Computed values

* calcium magnesium zirconium nitride (CaMg<sub>2</sub>Zr<sub>3</sub>N<sub>6</sub>) [#164]: r2SCAN meta-GGA compression modulus 184 GPa
* CoSc5S4 [I4/m]: r2SCAN meta-GGA compression modulus 87 GPa
* La3Ni4Br [R-3m]: r2SCAN meta-GGA compression modulus 63 GPa
* lanthanum cerium nitride (LaCeN<sub>2</sub>) [#166]: r2SCAN meta-GGA compression modulus 120 GPa
* scandium palladium antimonide (Sc<sub>2</sub>PdSb<sub>2</sub>) [#160]: r2SCAN+rVV10 compression modulus 88 GPa
* intermetallic KIr<sub>4</sub>Al<sub>3</sub>Sn [#129]: r2SCAN+rVV10 compression modulus 67 GPa
* intermetallic CeCoGa [#12]: DFT (PBEsol) compression modulus 98 GPa
* Mg9Ge2S8 [R3m]: r2SCAN meta-GGA compression modulus 59 GPa
* hafnium tin nitride (Hf<sub>4</sub>Sn<sub>2</sub>N<sub>3</sub>) [#166]: r2SCAN meta-GGA compression modulus 143 GPa
* ordered In<sub>0.75</sub>Al<sub>0.25</sub>Sb [#215]: r2SCAN+rVV10 compression modulus 49 GPa
* intermetallic Sr<sub>2</sub>Pt<sub>2</sub>In [#15]: r2SCAN+rVV10 compression modulus 71 GPa
* silver tantalum oxide (AgTaO<sub>3</sub>) [#167]: r2SCAN meta-GGA compression modulus 182 GPa